DFT results

* Zn₂AlAsS₂ in P3m1, trigonal: DFT-r2SCAN shear elastic modulus 39 GPa, elastic modulus (E) 99 GPa
* SrIr₂Ga₃ in Cmcm, orthorhombic: DFT-r2SCAN shear elastic modulus 51 GPa, elastic modulus (E) 133 GPa